Simulation summary

Fm-3m Al(100) on P4/nmm CaHBr(001) was studied in r2SCAN+rVV10 with HSE06 band edges (remark: this method failed a lab check: a barrier's change between two metals on one substrate), where its electron barrier equals 1.97 eV and its hole barrier equals 3.18 eV.

Within r2SCAN+rVV10 with HSE06 band edges, MoO2 (100) [P4_2/mnm]/ZnS (10-10) [P6_3mc] [4H polytype] (remark: this method failed a lab check: a barrier's change between two metals on one substrate) is found to have an electron barrier of 2.37 eV and a hole barrier of 1.07 eV.

Fm-3m ScSe(100) on Pnma NaMgF3(010) was studied in r2SCAN+rVV10 with HSE06 band edges (remark: this method failed a lab check: a barrier's change between two metals on one substrate), where its electron barrier equals 0.905 eV and its hole barrier equals 8.70 eV.

Within r2SCAN with HSE06 band edges, CoSi2 on Si(001) (remark: this method failed a lab check: a barrier's change on adding atoms) is found to have an electron barrier of 0.611 eV and a hole barrier of 0.508 eV. In experiments on CoSi2 on Si, the Schottky barrier for electrons is 0.64 eV (single crystal, film, (111) face, n-type, epitaxial type-B orientation, I-V) and the Schottky barrier for holes is 0.44 eV (single crystal, film, (111) face, epitaxial, 8-fold type B interface).

CuZn (110)/anatase-type TiO2 (001) was studied in r2SCAN+rVV10 with HSE06 band edges, where its electron barrier equals 0.136 eV.

Within r2SCAN+rVV10 with HSE06 band edges, Nb (110) [Im-3m]/Si2N2O (110) [Cmc2_1], lattice match 2 (remark: this method failed a lab check: a barrier's change between two metals on one substrate) is found to have an electron barrier of 3.42 eV and a hole barrier of 3.23 eV.

Within r2SCAN with HSE06 band edges, TiN on AlGaAs2(110) (remark: this method failed a lab check: a barrier's change between two contacts on one III–V crystal; this method failed a lab check: a barrier's change between two nitrides or other such compounds on Si or Ge) is found to have an electron barrier of 0.746 eV and a hole barrier of 0.993 eV.

I41/amd Mo2N(001) on R-3m Ba3V2O8(0001) was studied in r2SCAN+rVV10 with HSE06 band edges (remark: this method failed a lab check: a barrier's change between two metals on one substrate), where its electron barrier equals 0.448 eV and its hole barrier equals 4.89 eV.

Ti3Al (0001) [P6_3/mmc]/CaPdF6 (01-12) [R-3] was studied in r2SCAN+rVV10 with HSE06 band edges (remark: this method failed a lab check: a barrier's change between two metals on one substrate), where its electron barrier equals 0.985 eV and its hole barrier equals 3.45 eV.

PtSe2 (0001) [P-3m1]/NaTlO2 (10-14) [R-3m] was studied in r2SCAN+rVV10 with HSE06 band edges (remark: this method failed a lab check: a barrier's change between two metals on one substrate), where its electron barrier equals 0.645 eV and its hole barrier equals 1.18 eV.

Li (110) [Im-3m]/Y3Al5O12 (110) [Ia-3d] was studied in r2SCAN+rVV10 with HSE06 band edges (remark: this method failed a lab check: a barrier's change between two metals on one substrate), where its electron barrier equals 1.34 eV and its hole barrier equals 4.91 eV.

Within r2SCAN+rVV10 with HSE06 band edges, Au (100) [Fm-3m]/SrCN2 (01-12) [R-3m], lattice match 2 (remark: this method failed a lab check: a barrier's change between two metals on one substrate) is found to have an electron barrier of 3.05 eV and a hole barrier of 1.35 eV.